Simulation summary

Calculations on the (100) surface of TiV3 (space group P4/nmm) (6.0 Å film) with r2SCAN yield a DOS near EF (about ±0.2 eV) of 1.438 states/eV per atom.

Calculations on a 2D sheet of Fe3GeTe2 (space group P63/mmc, #194) (2L) with r²SCAN+D3(BJ) yield a DOS near EF (about ±0.2 eV) of 0.424 states/eV per atom, a spin polarization near EF of 24.52 % and a maximum local spin moment of 2.828 Bohr magnetons.

Calculations on the Sc2Zn2Al (1 0 0) surface (space group P4/mbm, #127) (10.1-Å-thick slab) with r2SCAN (remark: doubtful) yield a DOS near EF (about ±0.2 eV) of 0.770 states/eV per atom.

With HSE12, we obtain for the TaGe (0 0 1) surface (space group P213, #198) (7.6-Å-thick slab) a DOS near EF (about ±0.2 eV) of 0.294 states/eV per atom.